| Crystal | Space group | Case | Method | Result |
|---|---|---|---|---|
| TiSi3C4 | Pmm2 | -0.5% biaxial strain in the (001) plane | PBEsol+DMFT | largest persistent d-electron local moment in the paramagnet 0.027 Bohr magnetons; largest instantaneous d-shell magnetic moment 1.430 Bohr magnetons |
| Co2ZnSn | I4/mmm | - | PBEsol+DMFT | largest persistent d-electron local moment in the paramagnet 0.285 Bohr magnetons; largest instantaneous d-shell magnetic moment 1.358 Bohr magnetons; mass enhancement m*/m 1.644 |
| Mg-Zr-Pd-Ga compound MgZrPdGa | F-43m, No. 216 | - | PBEsol+DMFT | largest persistent d-electron local moment in the paramagnet 0.018 Bohr magnetons; largest instantaneous d-shell magnetic moment 0.728 Bohr magnetons; mass enhancement m*/m 1.008 |
| ZrNiCuAl | F-43m | - | PBEsol+DMFT | largest persistent d-electron local moment in the paramagnet 0.059 Bohr magnetons; largest instantaneous d-shell magnetic moment 1.013 Bohr magnetons; mass enhancement m*/m 1.133 |
| Pt-Ni compound PtNi5 | P-6m2, No. 187 | +0.75% biaxial strain in the (0001) plane | PBEsol+DMFT | largest persistent d-electron local moment in the paramagnet 0.436 Bohr magnetons; largest instantaneous d-shell magnetic moment 1.051 Bohr magnetons; mass enhancement m*/m 2.467 |
| manganese disulphide | P-3m1, No. 164 | - | PBEsol+DMFT | largest persistent d-electron local moment in the paramagnet 3.174 Bohr magnetons; largest instantaneous d-shell magnetic moment 3.409 Bohr magnetons |
| Ti-Al compound TiAl2 | Cmcm, No. 63 | on the lattice of MoAl2 | PBEsol+DMFT | largest persistent d-electron local moment in the paramagnet 0.192 Bohr magnetons; largest instantaneous d-shell magnetic moment 1.669 Bohr magnetons; mass enhancement m*/m 1.162 |
| potassium strontium rhodium hydride (KSrRhH6) | F-43m, No. 216 | +3% biaxial strain in the (110) plane | PBEsol+DMFT | largest persistent d-electron local moment in the paramagnet 0.029 Bohr magnetons; largest instantaneous d-shell magnetic moment 1.054 Bohr magnetons |
| Mg3CuNi2In3 | P-62m | - | PBEsol+DMFT | largest persistent d-electron local moment in the paramagnet 0.031 Bohr magnetons; largest instantaneous d-shell magnetic moment 0.923 Bohr magnetons; mass enhancement m*/m 1.130 |
| ferroelectric lithium metaniobate | - | -1% biaxial strain in the (0001) plane | PBEsol+DMFT | largest persistent d-electron local moment in the paramagnet 0.033 Bohr magnetons; largest instantaneous d-shell magnetic moment 1.359 Bohr magnetons |
| molybdenum monoarsenide | P-6m2, No. 187 | - | PBEsol+DMFT | largest persistent d-electron local moment in the paramagnet 0.093 Bohr magnetons; largest instantaneous d-shell magnetic moment 1.753 Bohr magnetons; mass enhancement m*/m 1.132 |
| Mn-Fe-Al compound MnFe2Al3 | P4/mmm, No. 123 | - | PBEsol+DMFT | largest persistent d-electron local moment in the paramagnet 2.132 Bohr magnetons; largest instantaneous d-shell magnetic moment 2.661 Bohr magnetons |
| barium lead niobium oxide (BaPbNb2O6) | Fm-3m, No. 225 | at 7.5 GPa | PBEsol+DMFT | largest persistent d-electron local moment in the paramagnet 0.180 Bohr magnetons; largest instantaneous d-shell magnetic moment 1.485 Bohr magnetons; mass enhancement m*/m 1.202 |
| Sc-Ru-Ir compound Sc2RuIr | Fm-3m, No. 225 | on the lattice of Sc2RuCo | PBEsol+DMFT | largest persistent d-electron local moment in the paramagnet 0.064 Bohr magnetons; largest instantaneous d-shell magnetic moment 1.411 Bohr magnetons; mass enhancement m*/m 1.033 |
| yttrium ruthenium oxide (YRuO3) | Pnma, No. 62 | +2.4% biaxial strain in the (010) plane, other dimensions held | PBEsol+DMFT | largest persistent d-electron local moment in the paramagnet 0.824 Bohr magnetons; largest instantaneous d-shell magnetic moment 1.419 Bohr magnetons; mass enhancement m*/m 3.372 |
| Ti4C | Pm-3m | - | PBEsol+DMFT | largest persistent d-electron local moment in the paramagnet 0.664 Bohr magnetons; largest instantaneous d-shell magnetic moment 1.769 Bohr magnetons; mass enhancement m*/m 1.421 |
| rubidium ruthenium oxide (RbRuO3) | R-3m, No. 166 | - | PBEsol+DMFT | largest persistent d-electron local moment in the paramagnet 0.261 Bohr magnetons; largest instantaneous d-shell magnetic moment 1.617 Bohr magnetons; mass enhancement m*/m 1.251 |
| Hf3TiP4 | P3m1 | - | PBEsol+DMFT | largest persistent d-electron local moment in the paramagnet 0.098 Bohr magnetons; largest instantaneous d-shell magnetic moment 1.604 Bohr magnetons; mass enhancement m*/m 1.063 |
| L12 Ni3Sn | Pm-3m, No. 221 | - | PBEsol+DMFT | largest persistent d-electron local moment in the paramagnet 0.089 Bohr magnetons; largest instantaneous d-shell magnetic moment 0.985 Bohr magnetons; mass enhancement m*/m 1.602 |
| Hf-Pt-Rh-In compound HfPtRhIn | F-43m, No. 216 | - | PBEsol+DMFT | largest persistent d-electron local moment in the paramagnet 0.099 Bohr magnetons; largest instantaneous d-shell magnetic moment 1.177 Bohr magnetons; mass enhancement m*/m 1.074 |
| ordered Hf0.75Ti0.25C | I4/mmm, No. 139 | - | PBEsol+DMFT | largest persistent d-electron local moment in the paramagnet 0.000 Bohr magnetons; largest instantaneous d-shell magnetic moment 1.476 Bohr magnetons; mass enhancement m*/m 1.014 |
| cobalt silver telluride (CoAgTe4) | P2/m, No. 10 | - | PBEsol+DMFT | largest persistent d-electron local moment in the paramagnet 0.120 Bohr magnetons; largest instantaneous d-shell magnetic moment 1.353 Bohr magnetons; mass enhancement m*/m 1.114 |
| MgRuO4 | Pnc2 | +1.6% biaxial strain in the (001) plane | PBEsol+DMFT | largest persistent d-electron local moment in the paramagnet 0.615 Bohr magnetons; largest instantaneous d-shell magnetic moment 1.792 Bohr magnetons; mass enhancement m*/m 1.455 |
| Ti-Al-Co compound TiAlCo2 | P4/mmm, No. 123 | - | PBEsol+DMFT | largest persistent d-electron local moment in the paramagnet 0.281 Bohr magnetons; largest instantaneous d-shell magnetic moment 1.595 Bohr magnetons; mass enhancement m*/m 1.548 |
| ordered W0.75Mo0.25 | Cmcm, No. 63 | - | PBEsol+DMFT | largest persistent d-electron local moment in the paramagnet 0.037 Bohr magnetons; largest instantaneous d-shell magnetic moment 1.710 Bohr magnetons; mass enhancement m*/m 1.024 |
| CsCl-type TiRu | - | - | PBEsol+DMFT | largest persistent d-electron local moment in the paramagnet 0.000 Bohr magnetons; largest instantaneous d-shell magnetic moment 1.557 Bohr magnetons; mass enhancement m*/m 1.115 |
| orthorhombic nickel monogermanide | - | -1% biaxial strain in the (001) plane | PBEsol+DMFT | largest persistent d-electron local moment in the paramagnet 0.036 Bohr magnetons; largest instantaneous d-shell magnetic moment 0.985 Bohr magnetons; mass enhancement m*/m 1.153 |
| Ni3IrCo4 | C222 | - | PBEsol+DMFT | largest persistent d-electron local moment in the paramagnet 1.093 Bohr magnetons; largest instantaneous d-shell magnetic moment 1.716 Bohr magnetons; mass enhancement m*/m 2.410 |
| columbium | Fd-3m, No. 227 | - | PBEsol+DMFT | largest persistent d-electron local moment in the paramagnet 0.108 Bohr magnetons; largest instantaneous d-shell magnetic moment 1.770 Bohr magnetons; mass enhancement m*/m 1.109 |
| Cr-Co-Ni compound CrCo2Ni2 | C2/m, No. 12 | - | PBEsol+DMFT | largest persistent d-electron local moment in the paramagnet 1.013 Bohr magnetons; largest instantaneous d-shell magnetic moment 2.394 Bohr magnetons; mass enhancement m*/m 1.978 |
| scandium iron oxide (ScFeO3) | Amm2, No. 38 | on the lattice of TiFeO3 | PBEsol+DMFT | largest persistent d-electron local moment in the paramagnet 4.592 Bohr magnetons; largest instantaneous d-shell magnetic moment 4.629 Bohr magnetons |
| NiPTe | P3m1 | - | PBEsol+DMFT | largest persistent d-electron local moment in the paramagnet 0.042 Bohr magnetons; largest instantaneous d-shell magnetic moment 1.022 Bohr magnetons; mass enhancement m*/m 1.086 |